* YNiIn(101̄0) (space group P6̄2m), 6.4 Å film: hybrid DFT (HSE06) calculated band gap 0.00 eV